With r2SCAN, we obtain for an O atom (bonded to 2 In and 2 Ga; 3.01 Å from the defect) at an O vacancy (charge 0; the missing O was bonded to 1 In, 1 Ga and 2 Zn; nearest metals Zn at 1.7 Å, Zn at 1.7 Å, Ga at 1.7 Å, In at 2.4 Å and In at 3.4 Å) in a-InGaZnO₄ obtained at a quenching rate of 270 K ps⁻¹ (remark: not checked against measurements; a learned potential made the glass; includes a lasting rearrangement of the glass; with the core hole its sign may differ) an O 1s binding energy shift without final-state effects, relative to the O average in the defect-free film of 0.22 eV and an O 1s BE shift (initial state only, same atom, defective minus pristine) of -0.33 eV.